Simulation summary

rock salt tin arsenide (Fm3̄m, #225), at a pressure of 1 GPa by PBE+D3(BJ) => calculated energy gap 0.0 eV
BaSrNiSbO₆ (F4̄3m, #216) by DFT (PBE) => calculated energy gap 0.0 eV
Sr2SnTiO6 (I4/m) by HSEsol => calculated energy gap 4.7 eV
Al₂SbBi (P4̄m2, #115) by DFT (PBE) => calculated energy gap 0.3 eV
MgGeO₂ (Cm, #8), at a pressure of 2 GPa by HSE06@PBE => calculated energy gap 2.0 eV
4H-silicon carbide (P6₃mc, #186), (0001) plane strained biaxially by +0.75% by GW (G0W0 from PBEsol) => calculated energy gap 3.2 eV [measured: unstrained SiC (4H, P63mc): band gap = 3.3 eV (approximate)]
Pt₃SeS₅, 2D form, +2.25% in-plane biaxial strain by DFT (PBE) => calculated energy gap 1.5 eV
ReMoO6 (P4/mmm), -2% biaxial strain in the (001) plane by r2SCAN meta-GGA => calculated energy gap 0.0 eV
Ag₂Nb₂O₃Se₃ (R3, #146), at the lattice parameters of Na₂Nb₂O₃Se₃ by DFT (PBE) => calculated energy gap 0.0 eV
GeSiN2O (Cm), -3.6% biaxial strain in the (001) plane, other dimensions held by GW (G0W0 from PBEsol) => calculated energy gap 6.3 eV
HfZrN2 (P-6m2), +1.6% biaxial strain in the (0001) plane, other dimensions held by DFT-LDA => calculated energy gap 0.0 eV
ordered Zr₀.₅Ti₀.₅Si (P2/m, #10) by DFT (PBE) => calculated energy gap 0.0 eV